Formula & System & Method & Remark & Result \\
\hline
amorphous Al2O3 with 7.2 F per nm² & Si atom (bonded to H and 3 C) of intact adsorbed SiHMe3, coverage 0.90 per nm² & r²SCAN+rVV10 & one small patch, and a learned potential made the glass; the surface is metastable, as it has a lower form & Si–H bond length 1.54 angstrom; distance from Si to its nearest bonded C neighbour 1.85 angstrom; largest bonded Si–C distance 1.86 angstrom; vertical distance above the highest heavy atom of the adsorbate-free surface 1.2 angstrom \\
chlorine-passivated Si0.5Ge0.5(100)-2×1 surface (one Cl on each dimer atom) & Si atom (in SiH3; bonded to 3 H, and to Ge of the surface) of reacted Si2H6 (split into ClH3Si (with Cl from the slab, with no bond to the surface) and SiH3 (on Ge)), θ = 0.82 nm⁻² & r²SCAN+rVV10 & one random arrangement of the alloy; other products may be lower & Si–H bond length 1.48 angstrom; adsorbate–surface Si–Ge bond length 2.39 angstrom; vertical distance above the highest heavy atom of the adsorbate-free surface 0.4 angstrom \\
hydroxylated wurtzite ZnO(10-10) with 3.0 terminal OH, 3.0 bridging OH and 3.0 H2O per nm² & Si atom (in ClH2Si; bonded to 2 H and Cl, and to O of the surface) of the adsorbed product of the step O-H* + SiH2Cl2 → O-SiH2Cl* + HCl, θ = 0.75 nm⁻² & r²SCAN+rVV10 & the product may have lower forms & Si–H bond length 1.48 angstrom; Si–Cl bond length 2.08 angstrom; adsorbate–surface Si–O bond length 1.61 angstrom; vertical distance above the highest heavy atom of the adsorbate-free surface 1.5 angstrom \\